{"compound": "Sr2CuNi3P4", "space_group": "P-4m2", "method": "BEEF-vdW", "mean density of states in a window of roughly ±0.4 eV centred on EF [states/eV per atom]": 0.484}
{"compound": "(110)-oriented TiVO4 surface", "space_group": "Pmc2_1", "system": "10.4 Å film", "method": "BEEF-vdW", "E_vac − E_VBM [eV]": 5.58}
{"compound": "(100)-oriented Mg2Pd surface", "space_group": "I4/mcm", "system": "6.3 Å film", "method": "HISS", "calculated band gap [eV]": 0.00}
{"compound": "Ca3MgO4", "space_group": "Cmmm", "method": "PBEsol", "calculated largest energy gap near the Fermi level [eV]": 3.845, "calculated HOMO-LUMO gap [eV]": 3.845}
{"compound": "Ti2NiAl3", "system": "(10-10) slab, about 9 Å thick (on the ordered crystal's own axes), with Si for the outermost Al", "method": "HSE12", "calculated band gap [eV]": 0.00}
{"compound": "YPtPdIn", "space_group": "P6_3mc", "system": "neutral Pd interstitial, 32-atom cell, from the pure elements", "method": "r2SCAN+SOC", "remark": "doubtful: it includes the strain energy of another functional's geometry", "formation enthalpy [eV]": -0.10}
{"compound": "Sc2Co3Al", "space_group": "R-3m", "method": "PET-OMat-S (machine-learned potential)", "E_form [eV/atom]": -0.43}
{"compound": "Sc3RhGa3Si2", "space_group": "P31m", "system": "Mg at the Sc position, 1 in 9", "method": "r2SCAN", "length of lattice vector a [Å]": 6.562, "cell parameter along the c axis [Å]": 4.046, "mean dopant-site bond length (CN = 15) [Å]": 3.072, "volumetric strain based on volume per atom [%]": -0.081}
{"compound": "zinc blende MgSe", "method": "HSE06+BSE", "refractive index at 589 nm including excitonic effects": 2.440, "lab value": "MgSe (rock salt, Fm-3m): refractive index 2.44 (at 589 nm)"}
{"compound": "(11-20)-oriented HgGe2S2 surface", "space_group": "R-3m", "system": "7.1 Å film", "method": "SCAN+rVV10", "work function φ [eV]": 4.47}
{"compound": "Sr2AgCu3As4", "space_group": "C222", "system": "Au at the Cu position (4-fold site), 1 in 9", "method": "HISS", "mean density of states in a window of roughly ±0.4 eV centred on EF [states/eV per atom]": 0.231}
{"compound": "Ni2PtI9", "space_group": "P3", "method": "r2SCAN", "magnetization M [μB per atom]": 0.26}